Calculated properties

formula & symmetry & system & method & remark & calculated energy gap [eV] & experiment \\
\hline
4H-germanium (0001) & P63/mmc, no. 194 & H-terminated 13.1 Å slab & DFT (PBE) & - & 0.24 & - \\
lithium telluride & - & (111)-oriented slab, ≈11 Å thick, Li → In substitution at the outermost Li sites & HSE03 & - & 2.04 & - \\
SnGe2Si9 & Cm & - & HSE06@PBE & - & 0.99 & - \\
HfSSe & C2/m & sheet, 3 layers & DFT (PBEsol) & - & 0.54 & - \\
SiO2 & - & (0001) film, about 13 Å thick & DFT (PBEsol) & - & 3.77 & - \\
ordered Si0.5Ge0.5 (100) & Pmna, no. 53 & H-terminated 6.0 Å slab & DFT (PBE) & - & 1.43 & Si0.5Ge0.5 (alloy, amorphous): optical gap 1.45 eV (film, hydrogenated a-Si,Ge:H, about 50 at.% Ge, glow discharge, Tauc plot) \\
ordered LiCl0.5Br0.5 (11-20) & P3m1, no. 156 & film 16.0 angstroms in thickness & hybrid DFT (HSE06) & - & 6.48 & - \\
SrSbBr & Fdd2 & (100) surface, 6.2 Å film & DFT (PBE) & doubtful: the cells may differ in a second way, such as a distortion that only some of them made, so their differences needn't come from the stated change & 0.44 & - \\